Computed values

We ran r²SCAN+rVV10 on initially bare α-Al2O3(1-102), after adsorbing 4.1 HBr per nm² (1.22 nm² cell) and found that its Q_Bader (mean, before modification) of surface Al that ends up bonded to 1 added Br is 2.58 e, its q_Al from Bader analysis, averaged over surface Al with 1 bonded added Br, after modification is 2.57 e, its mean Al–O back-bond length before modification, for back bonds that stay intact, surface Al bonded to 1 of the added Br is 1.869 Å and its mean Al–O back-bond length after modification, intact back bonds of surface Al bonded to 1 added Br is 1.948 Å.
When Ge(111):H, one H on each top Ge atom, after substituting Cl for 2.4 H per nm² (1.25 nm² surface cell) is calculated with r²SCAN+rVV10, the Q_Bader (mean, before modification) of surface Ge that ends up bonded to 1 added Cl is 0.31 e, the q_Ge from Bader analysis, averaged over surface Ge with 1 bonded added Cl, after modification is 0.46 e, the initial mean bond distance to back-bonded Ge neighbors, intact bonds, for surface Ge that takes up 1 added Cl is 2.438 Å and the average length of the unbroken Ge–Ge back bonds after surface modification, for surface Ge atoms with 1 added Cl attached is 2.441 Å.
We ran r²SCAN+rVV10 on initially clean Au(111) after adsorption of 27.5 O atoms per nm² (0.87 nm² surface cell) (remark: a rebuilt layer, which a real surface needn't reach) and found that its Q_Bader (mean, before modification) of surface Au that ends up bonded to 4 added O is -0.03 e, its q_Au from Bader analysis, averaged over surface Au with 4 bonded added O, after modification is 1.14 e, its initial mean bond distance to back-bonded Au neighbors, intact bonds, for surface Au that takes up 4 added O is 2.904 Å and its average length of the unbroken Au–Au back bonds after surface modification, for surface Au atoms with 4 added O attached is 3.236 Å.
We ran r²SCAN+rVV10 on AlN(0001), with OH on three in four of the top Al atoms and H2O on the rest, after adsorbing 1.0 HCl per nm² (1.00 nm² cell) (remark: a rebuilt layer, which a real surface needn't reach; the polar slab has an unscreened field; the starting surface has a lower form) and found that its mean Bader charge before the modification, lifted surface Al bonded to 1 Cl of the added atoms is 2.52 e and its mean Bader charge on the modified surface, lifted Al bonded to 1 added Cl is 2.58 e.